DFT results

With scalar-relativistic r2SCAN, we obtain for a free pair of neutral selenium and antimony atoms (unrestricted formalism, lowest electronic state obtained) a number of unpaired electrons (nα − nβ) at r = 0.3 Å of 1, a number of unpaired electrons (nα − nβ) at r = 0.35 Å of 1, a number of unpaired electrons (nα − nβ) at r = 0.4 Å of 1, a number of unpaired electrons (nα − nβ) at r = 0.5 Å of 3, a number of unpaired electrons (nα − nβ) at r = 0.6 Å of 3 and a number of unpaired electrons (nα − nβ) at r = 0.7 Å of 3.
With scalar-relativistic r2SCAN, we obtain for an isolated pair of neutral Si and I atoms (lowest electronic state found, spin-unrestricted) a number of unpaired electrons (nα − nβ) at r = 0.6 Å of 1, a number of unpaired electrons (nα − nβ) at r = 0.7 Å of 1, a number of unpaired electrons (nα − nβ) at r = 0.8 Å of 1, a number of unpaired electrons (nα − nβ) at r = 0.9 Å of 1, a number of unpaired electrons (nα − nβ) at r = 1 Å of 1 and a number of unpaired electrons (nα − nβ) at r = 1.1 Å of 1.
Calculations on a free pair of neutral calcium and cobalt atoms (unrestricted formalism, lowest electronic state obtained) with scalar-relativistic LDA (remark: unlike r2SCAN's) yield a number of unpaired electrons (nα − nβ) at r = 0.4 Å of 1.
With scalar-relativistic Hartree-Fock, we obtain for an isolated pair of neutral Se and Br atoms (lowest electronic state found, spin-unrestricted) (remark: unlike r2SCAN's) a number of unpaired electrons (nα − nβ) at r = 0.7 Å of 3.
Calculations on an isolated pair of neutral Ar and Ti atoms (lowest electronic state found, spin-unrestricted) with scalar-relativistic ωB97M-V (remark: unlike r2SCAN's) yield a number of unpaired electrons (nα − nβ) at r = 1.1 Å of 2, a number of unpaired electrons (nα − nβ) at r = 1.8 Å of 2, a number of unpaired electrons (nα − nβ) at r = 2 Å of 2, a number of unpaired electrons (nα − nβ) at r = 2.2 Å of 2, a number of unpaired electrons (nα − nβ) at r = 2.4 Å of 2 and a number of unpaired electrons (nα − nβ) at r = 2.6 Å of 2.
Calculations on a free pair of neutral zinc and mercury atoms (unrestricted formalism, lowest electronic state obtained) with scalar-relativistic CCSD(T) (remark: unlike r2SCAN's) yield a number of unpaired electrons (nα − nβ) at r = 1.3 Å of 0.00.
Calculations on a free pair of neutral scandium and niobium atoms (unrestricted formalism, lowest electronic state obtained) with scalar-relativistic Hartree-Fock (remark: unlike r2SCAN's) yield a number of unpaired electrons (nα − nβ) at r = 1.2 Å of 2, a number of unpaired electrons (nα − nβ) at r = 1.3 Å of 2, a number of unpaired electrons (nα − nβ) at r = 1.4 Å of 2, a number of unpaired electrons (nα − nβ) at r = 1.5 Å of 2, a number of unpaired electrons (nα − nβ) at r = 1.6 Å of 2 and a number of unpaired electrons (nα − nβ) at r = 1.8 Å of 2.
With scalar-relativistic r2SCAN, we obtain for a free pair of neutral argon and copper atoms (unrestricted formalism, lowest electronic state obtained) a number of unpaired electrons (nα − nβ) at r = 0.5 Å of 1, a number of unpaired electrons (nα − nβ) at r = 0.6 Å of 1, a number of unpaired electrons (nα − nβ) at r = 0.7 Å of 1, a number of unpaired electrons (nα − nβ) at r = 0.8 Å of 1, a number of unpaired electrons (nα − nβ) at r = 0.9 Å of 1 and a number of unpaired electrons (nα − nβ) at r = 1 Å of 1.
Calculations on a free pair of neutral iron and mercury atoms (unrestricted formalism, lowest electronic state obtained) with scalar-relativistic r2SCAN yield a number of unpaired electrons (nα − nβ) at r = 0.9 Å of 0.00, a number of unpaired electrons (nα − nβ) at r = 1.1 Å of 4, a number of unpaired electrons (nα − nβ) at r = 1.2 Å of 4, a number of unpaired electrons (nα − nβ) at r = 1.3 Å of 4, a number of unpaired electrons (nα − nβ) at r = 1.4 Å of 2 and a number of unpaired electrons (nα − nβ) at r = 1.6 Å of 4.
Calculations on an isolated pair of neutral Ge and Os atoms (lowest electronic state found, spin-unrestricted) with scalar-relativistic r2SCAN yield a number of unpaired electrons (nα − nβ) at r = 1.5 Å of 2, a number of unpaired electrons (nα − nβ) at r = 1.6 Å of 2, a number of unpaired electrons (nα − nβ) at r = 1.8 Å of 2 and a number of unpaired electrons (nα − nβ) at r = 2 Å of 2.
Calculations on an isolated pair of neutral He and Os atoms (lowest electronic state found, spin-unrestricted) with scalar-relativistic r2SCAN yield a number of unpaired electrons (nα − nβ) at r = 0.1 Å of 2, a number of unpaired electrons (nα − nβ) at r = 0.125 Å of 2, a number of unpaired electrons (nα − nβ) at r = 0.15 Å of 2, a number of unpaired electrons (nα − nβ) at r = 0.2 Å of 2, a number of unpaired electrons (nα − nβ) at r = 0.25 Å of 2 and a number of unpaired electrons (nα − nβ) at r = 0.3 Å of 2.
Calculations on a free pair of neutral magnesium and antimony atoms (unrestricted formalism, lowest electronic state obtained) with scalar-relativistic LDA (remark: unlike r2SCAN's) yield a number of unpaired electrons (nα − nβ) at r = 2.6 Å of 1.
With scalar-relativistic r2SCAN, we obtain for a free pair of neutral manganese and krypton atoms (unrestricted formalism, lowest electronic state obtained) a number of unpaired electrons (nα − nβ) at r = 1.2 Å of 3, a number of unpaired electrons (nα − nβ) at r = 1.3 Å of 3, a number of unpaired electrons (nα − nβ) at r = 1.4 Å of 3, a number of unpaired electrons (nα − nβ) at r = 1.5 Å of 3, a number of unpaired electrons (nα − nβ) at r = 1.6 Å of 5 and a number of unpaired electrons (nα − nβ) at r = 1.8 Å of 5.
With scalar-relativistic LDA, we obtain for a free pair of neutral boron and iridium atoms (unrestricted formalism, lowest electronic state obtained) (remark: unlike r2SCAN's) a number of unpaired electrons (nα − nβ) at r = 1.5 Å of 0.00.
With scalar-relativistic r2SCAN, we obtain for a free pair of neutral zinc and germanium atoms (unrestricted formalism, lowest electronic state obtained) a number of unpaired electrons (nα − nβ) at r = 0.6 Å of 0.00, a number of unpaired electrons (nα − nβ) at r = 0.7 Å of 0.00, a number of unpaired electrons (nα − nβ) at r = 0.8 Å of 0.00, a number of unpaired electrons (nα − nβ) at r = 0.9 Å of 2, a number of unpaired electrons (nα − nβ) at r = 1 Å of 2 and a number of unpaired electrons (nα − nβ) at r = 1.1 Å of 2.
With scalar-relativistic r2SCAN, we obtain for a free pair of neutral helium and lanthanum atoms (unrestricted formalism, lowest electronic state obtained) a number of unpaired electrons (nα − nβ) at r = 2 Å of 3, a number of unpaired electrons (nα − nβ) at r = 2.2 Å of 3, a number of unpaired electrons (nα − nβ) at r = 2.4 Å of 3, a number of unpaired electrons (nα − nβ) at r = 2.6 Å of 3, a number of unpaired electrons (nα − nβ) at r = 2.8 Å of 3 and a number of unpaired electrons (nα − nβ) at r = 3 Å of 3.